First-principles data

When MgCdTe2 in #31 is calculated with EV93, the computed largest energy gap near the Fermi level is 2.016 eV and the computed occupied-unoccupied gap is 2.016 eV. When InGa2AlAs4 in #111 is calculated with r2SCAN meta-GGA, the a is 5.775 Å and the unit cell dimension c is 5.790 Å.